HSE03 predicts that LaPtPdIn (P$\bar{6}$m2) has a density of states N(E) averaged over approximately E$_F$ ± 0.2 eV of 0.419 states/eV per atom. r2SCAN+SOC gives the (110) facet of Sr$_2$Sn$_2$Bi (Cmmm) (13.1 Å slab) a density of states N(E) averaged over approximately E$_F$ ± 0.2 eV of 0.418 states/eV per atom.